First-principles data

crystal  space group  system  theory  remark  result
isolated neutral Br–Rh diatomic system  -  different orbitals for different spins, lowest state found  scalar-relativistic PBE0  the basis may hold a barely bound electron too tightly; unlike r2SCAN's  number of excess majority-spin electrons at a distance of 0.35 Å 2; number of excess majority-spin electrons at a distance of 0.4 Å 0.00
hydroxylated monoclinic HfO2(-111) surface (2.3 terminal OH/nm², 2.3 bridging OH/nm²)  -  surface O atom (bonded to H and 2 Hf; 0.3 Å below the adsorbate-free surface's top heavy atom) beside the adsorbed product of the step O-H* + Ru(EtCp)2 → O-Ru(EtCp)* + EtCpH, 0.76 nm⁻² coverage  r2SCAN+rVV10  the product may have lower forms  O-H bond distance 0.96 angstrom; shortest O–Hf bond length 2.18 angstrom; largest bonded O–Hf distance 2.31 angstrom
ferroelectric lithium metatantalate  R3c  In_Li defect  DD-RSH-CAM  -  In–O nearest-neighbour bond length for charge +2 2.08 angstrom; displacement of In from the lattice site in charge state +2 0.03 angstrom; In–O nearest-neighbour bond length for charge 0 2.33 angstrom; displacement of In from the lattice site in charge state 0 0.43 angstrom
the aqueous equilibrium [InCl(H2O)5]²⁺ + Cl⁻ ⇌ [InCl2(H2O)4]⁺ + H2O  -  -  LC-ωPBE-D3(BJ)/SMD//B3LYP-D4 with no outer waters  the same calculation in ωB97M-V/SMD missed its lab check; the method's mean absolute error on like measurements is 8.8 log units  log10 of the association constant at 25 °C 12.7
ScAl7N8  Cm  H on N's site, an ordered alloy, on the 4b site with 3 Al + 1 Sc neighbours at a mean 1.91 Å  r2SCAN  -  local magnetic moment on the H atom in charge state -1, within its PAW sphere 0.00 μB
Cl-terminated Si(111) with one Cl per top-layer Si atom  -  etch step (*Si)2SiCl2 + F(g) → (*Si)SiCl2F + *Si• (F• breaking the Si-Si back bond; once the site has reacted with 1 Cl2), periodic surface cell, 1.15 nm² in area  HSE06-D3(BJ)//r2SCAN+rVV10  not checked against measurements; an adsorbed atom starts beneath the surface; includes the strain of a crowded layer; other bonds change too  reaction energy ΔEr from the isolated reactants to the product -4.40 eV
the gas-phase dissociative ionization e⁻ + Mg(NMe2) → Mg + NMe2⁺ + 2 e⁻  -  -  r2SCAN-D4//ωB97X-D3(BJ)  not checked against measurements; a ground state's spin is unsure; the ion is taken intact, though it has a lower isomer  minimum energy thermochemically required for the reaction at 0 K 9.95 eV
monoclinic zirconium(IV) oxide  P2_1/c  Si_Zr defect, M_tot = 1 μ_B at q = +1, M_tot = 0 μ_B at q = 0, metastable state at q = 0  DD-r2SCAN  it has rearranged away from the named sites; such values missed their lab check  Franck–Condon energy EFC in final charge state +1, from the ground-state geometry of initial charge state 0 1.38 eV; Huang–Rhys S of the final charge state +1 after a vertical transition at the geometry of charge state 0 35; effective mode energy in charge state +1, one-dimensional +1/0 configuration coordinate 35 meV; Franck–Condon energy EFC in final charge state 0, from the ground-state geometry of initial charge state +1 1.55 eV; Huang–Rhys S of the final charge state 0 after a vertical transition at the geometry of charge state +1 36; effective mode energy in charge state 0, one-dimensional +1/0 configuration coordinate 39 meV
beta-trisilicon tetranitride  -  vanadium incorporated on the silicon sublattice, total magnetization (μB): 1 for q = 0, 2 for q = -1  DD-r2SCAN  such values missed their lab check  vertical photoluminescence energy for electron capture at charge 0 3.14 eV; optical ionization energy (vertical) for electron detrapping from charge -1 4.82 eV; vertical emission energy for recombination of a valence band hole with the defect in charge state -1 2.13 eV; vertical photoionization energy for hole emission from charge state 0 3.81 eV
antiperovskite Ti3InC  Pm-3m  relaxed using the r2SCAN functional  HSE06  -  ρ₀ × λ, isotropic constant electron mean free path 16.9 ×10⁻¹⁶ Ω m²
pristine (100) surface of TiN  -  MoOCl4 adsorbed, 1.16 nm² of surface per supercell  r2SCAN+rVV10  the adsorbed molecule has a nearly broken bond  shortest distance from the molecule's O to the surface's Ti 1.75 angstrom; shortest distance from the molecule's Cl to the surface's Ti 2.41 angstrom; shortest distance from the molecule's Mo to the surface's N 2.20 angstrom; maximum relative elongation of the molecule's Mo–O bonds on adsorption 22 %; Bader net charge of the adsorbate -1.71 e
gaseous S(O)H2⁺  -  doublet, cation of: dihydridooxosulfur  ωB97X-D3(BJ)  -  q_Hirshfeld(S) 0.62 e; q_Hirshfeld(O) 0.00 e; Hirshfeld atomic charge of each H 0.19 e; Hirshfeld atomic spin population of sulfur 0.29; Hirshfeld atomic spin population of oxygen 0.63; Hirshfeld spin population on each H atom 0.04
gas-phase reaction MoF5 + NH3 → MoF4(NH2) + HF  -  -  ωB97M-V//PBE0-D3(BJ)  not checked against measurements; the reactants first form a complex; the barrier from the reactants' complex may be much higher  one-step enthalpic barrier at 298 K, measured from the isolated reactants -3.8 kJ mol⁻¹; single-step activation free energy from separated reactants at 298 K and 1 bar 45 kJ mol⁻¹; single-step activation free energy from separated reactants at 500 K and 1 bar 77 kJ mol⁻¹; single-step activation free energy from separated reactants at 700 K and 1 bar 109 kJ mol⁻¹
reaction 2 Ru(dmbd)(CO)3(g) + 3 SiCl4(g) + 4 H2(g) → Ru2Si3(s) + 4 CH3CCH(g) + 6 CO(g) + 12 HCl(g)  -  dmbd: 2,3-dimethylbutadiene  rev-vdW-DF2  this method missed its lab check, putting depositions too far uphill  reaction energy from total electronic energies 19.31 eV; reaction free energy at 200 °C with each gas at 1 bar 8.63 eV; reaction free energy at 300 °C with each gas at 1 bar 6.62 eV; reaction free energy at 400 °C with each gas at 1 bar 4.63 eV
zincblende Si0.5Ge0.5  F-43m  V_Si-B_Ge associate, an ordered alloy, charge -1, spin 1, about C3v symmetry, nucleus: B with 3 Si at 2.04 Å, part of the defect, 4.22 Å from the atom with the most spin  PBEsol on HSE06 geometries  the ground state is unsure  isotropic ¹¹B hyperfine coupling constant 0.07 MHz; ¹¹B anisotropic hyperfine constant b (A∥ = a + 2b) -0.24 MHz; boron-11 quadrupole coupling constant (QCC) 3.19 MHz; site spin magnetisation (Voronoi-cell integration) 0.009 electrons
pristine surface of amorphous Al2O3  -  surface Al atom (bonded to 3 O, and to F of the adsorbate; 0.6 Å below the adsorbate-free surface's top heavy atom) beside reacted HF (split into F (on Al) and H (on O)), 0.90 nm⁻² coverage  r2SCAN+rVV10  one small patch, and a learned potential made the glass; other products may be lower  shortest Al–O bond length 1.67 angstrom; largest bonded Al–O distance 1.88 angstrom; aluminum–fluorine bond distance to the adsorbate 1.68 angstrom
the gas-phase reaction TeHEt → TeH2 + C2H4  -  -  CCSD(T)//PBE0-D3(BJ)  not checked against measurements  reaction enthalpy at 298 K 92.2 kJ mol⁻¹
reaction Al(CH3)2Cl2* → Al(CH3)Cl2* + CH3* on Al-terminated γ-TiAl(110)  -  -  harmonic transition-state theory on r2SCAN+rVV10//rev-vdW-DF2  the same calculation in rev-vdW-DF2 missed its lab check on barriers; no saddle was found on the path; the slab's lower magnetic state isn't used  log10 kf(200 °C) in s⁻¹ 7.9; log10 kf(300 °C) in s⁻¹ 8.5; log10 kf(400 °C) in s⁻¹ 9.0; common logarithm of the rate constant of the back reaction in s⁻¹ per site, at 300 °C and unit coverages 6.0
tetragonal (P42/nmc) Hf0.5Zr0.5O2 with Co on 6.25% of the cation sites and compensating vacancies on 3.12% of the O sites  -  stress-free, one quasi-random Hf15Zr15Co2O62 cell  PBEsol  not checked against measurements  short lattice constant of the pseudocubic cell 5.056 angstrom; intermediate edge length of the pseudocubic cell 5.062 angstrom; max(apc, bpc, cpc) 5.140 angstrom
gas-phase dissociation CuH(vtms)⁺ (rearranged) → CuH + SiMe3(vinyl)⁺  -  vtms: vinyltrimethylsilane  ωB97M-V//ωB97X-D3(BJ)  not checked against measurements  0 K dissociation energy 2.77 eV
N_O substitution in the Mo(110)/amorphous SiO2/Mo(110) sandwich containing 1.8 extra O per nm²  -  interface 1, 1.5 Å from the electrode's outermost plane, site bonded to 2 Mo and 1 Si, 8.9×10¹³ /cm²  LAK  one site in one model; includes a wider rearrangement of the stack; only its sign was checked against measurements  ΔΦB,n (> 0 when the effective work function increases) -0.02 eV
tetragonal barium metatitanate  -  Co_Ti defect  r2SCAN  the perfect host is probably unstable at 0 K  Bader charge of the Co atom in charge state +3 1.73 e; Bader charge of the Co atom in charge state +2 1.78 e; Bader charge of the Co atom in charge state -1 1.65 e; Bader charge of the Co atom in charge state -2 1.38 e; Bader charge of the Co atom in charge state -3 1.15 e
bare RuAl(110)  -  C atom (bonded to 2 F, and to 2 Ru of the surface) of intact adsorbed CF2, coverage 1.00 per nm²  r2SCAN ΔSCF on r2SCAN+rVV10 geometries  not checked against measurements; at best metastable, as a reacted form is lower  ΔBE(C 1s) vs. C bonded to 2 F in gas-phase CF2, after adding the work function Φ of the adsorbate-free surface -6.72 eV; initial-state contribution to ΔCEBE(C 1s) w.r.t. C bonded to 2 F in an isolated CF2 molecule, with the work function φ of the adsorbate-free slab added -0.96 eV; screening contribution to the C 1s binding energy shift with respect to C bound to 2 F in gaseous CF2, with the work function of the adsorbate-free surface added -5.76 eV
the gas-phase dissociation HfCp(OMe)3⁻ → HfCp(OMe)2 + OCH3⁻  -  -  ωB97M-V//ωB97X-D3(BJ)  not checked against measurements; the ion is at best metastable  0 K dissociation energy 2.56 eV
the (-301) twin boundary in β-Ga2O3  -  -  HSE06  not checked against measurements  EGB 1.044 J/m^2
SnF4 surface with (001) orientation  -  reaction Sn(NH3)* + 4 F* → Sn vacancy + SnF4(NH3)(g) at a top Sn atom (originally bonded to 6 F), periodic surface cell, 1.65 nm² in area  RPBE//r2SCAN+rVV10  not checked against measurements  ΔE_des of the etch product 1.86 eV
isolated F⁰–F⁰ atom pair  -  lowest state found, classical two-body scattering using the repulsive portion of V(R), COM collision energy  scalar-relativistic MP2  not checked against measurements; less sure, as one determinant describes the pair poorly  cross section for momentum transfer at an energy of 300 eV 0.804 Å²; cross section for momentum transfer at an energy of 1000 eV 0.354 Å²; cross section for momentum transfer at an energy of 3000 eV 0.128 Å²
CH3C(O)O* → CH2C(O)O* + H* on Ir(111)  -  -  r2SCAN+rVV10//rev-vdW-DF2  not checked against measurements  ΔE of reaction with adsorbates at infinite separation 0.25 eV
reaction Ni(iPr-dad)2(g) + SiH4(g) → NiSi(s) + 10/3 CH3CHCH2(g) + 2 CH3CN(g) + 2 HCN(g) + 4 H2(g)  -  iPr-dad: 1,4-diisopropyl-1,4-diazabutadiene  ωB97M(2) with measured sublimation enthalpies and rev-vdW-DF2's formation energy of the solid  the same calculation in ωB97M-V missed its lab check  ΔH(298 K) of reaction 3.96 eV
amorphous In-Ga-O with In:Ga = 3:1  -  O atom (neighbours Ga at 1.86 Å (which has 4 O), In at 2.20 Å (5 O), In at 2.20 Å (6 O), In at 2.25 Å (5 O)), defect-free, melt-quenched sample 4, broadened by 1 eV, energy scale aligned to the experimental peak of ZnO  r2SCAN with half a core hole  such values missed their lab check; a learned potential made the glass  X-ray absorption onset E_onset at the O K edge (0.25 Mb criterion) 531.98 eV; center of mass of the O K-edge XAS spectrum between 528 and 548 eV 538.58 eV; O K-edge NEXAFS peak position (1st of 2) 534.8 eV; energy position of oxygen K-edge XANES peak 2 of 2 538.9 eV
H loss from CH3CCH2* to give CH2CCH2* and H* on the N-terminated (10-11) facet of epsilon-TaN  -  -  optB88-vdW//rev-vdW-DF2  not checked against measurements  ΔE of reaction with adsorbates at infinite separation -0.86 eV
Sn(OMe)4 adsorbed on α-cristobalite SiO2(101) with 4.9 single silanols per nm²  -  associative (non-dissociative) adsorption at 0.61 nm⁻²  rev-vdW-DF2//r2SCAN+rVV10  the same calculation in r2SCAN+rVV10 missed its lab check  E_ads (negative for stable adsorption) -1.41 eV